Computed values

r2SCAN gives ordered LaSb0.2P0.8 [Immm] (remark: without LO-TO splitting) a maximum zone-center phonon frequency (no LO-TO splitting) of 268 cm⁻¹.
PET-OMat-S (machine-learned potential) gives Ru7Cu [Fm-3m] (remark: without LO-TO splitting) a maximum zone-center phonon frequency (no LO-TO splitting) of 212 cm⁻¹.